Calculations on the (2 1 1) surface of NiGa2O4 in Imma with r2SCAN (remark: may be polar) yield a surface formation energy of 1.67 J m⁻².
With r2SCAN, we obtain for the (0 1 0) surface of HfPtZn2 in Cmcm a surface formation energy of 1.21 J m⁻².
With the study of adsorption in the RPA (on RPBE's orbitals and structures), we obtain for the (0 0 1) surface of LiPd6As in P4/mmm (sites: 2) a RPA energy of H at the top site relative to its most stable non-top site of 0.68 eV and a RPA energy of atop CO relative to its most stable non-atop site of 0.51 eV.
With learned potential, on a structure that it relaxed and DFT didn't, we obtain for the (001) surface of Zr3SiC in Cmcm an adsorption energy of CO predicted by a machine-learned interatomic potential on its own optimized structure, with no DFT optimization of -2.54 eV.